At the r2SCAN level, Cu₂AuAsSe₄ (I4̄2m, no. 121) shows a mean Bader charge (Cu) of 0.45 e, a mean Bader charge (Au) of 0.05 e, a mean Bader charge (As) of 0.56 e and a mean Bader charge (Se) of -0.38 e.
At the r2SCAN level, BaAg₅In (I4̄m2, no. 119) shows a field gradient Vzz (Ba) of -3.43 ×10²¹ V/m², a field gradient's asymmetry (Ba) of 0.00, a quadrupole coupling size (Ba) of 19.6 MHz, a highest NQR line (Ba) of 9.78 MHz, a field gradient Vzz (In) of -0.85 ×10²¹ V/m² and a field gradient's asymmetry (In) of 0.00.
At the HSE06 level, SrIBr2 (C2/m) shows a theoretical least direct gap of 2.73 eV, a theoretical band gap with spin-orbit coupling of 2.58 eV and a theoretical least direct gap with spin-orbit coupling of 2.60 eV.
According to r2SCAN+rVV10, KTlSr₂Br₆ (R3, no. 146) has a hole mass (in the ab plane) of 4.8 m_e and a hole mass (along c) of 9.9 m_e.